Calculated properties

CHGNet 0.3.0 (machine-learned potential) predicts that ordered Mg0.5Zn0.5O [P-6m2, #187] ((0001) in-plane biaxial strain of -3%) has a total energy per atom referenced to zero strain of 15.37 meV per atom and a ⟨σ_∥⟩ (tension positive) of -7.245 GPa.
DFT-PBEsol predicts that VZr2N3 [P-3m1, #164] (remark: doubtful) has a stiffness matrix element C33 of 443.8 GPa, a stiffness matrix element C44 of 200.9 GPa, an intraband plasma frequency ω_p (isotropic average) of 5.760 eV, a Drude ħω_p (ab-plane component) of 5.623 eV, a ħω_p,c of 6.026 eV and an orientation-averaged ρλ product of 8.297 10⁻¹⁶ Ω m².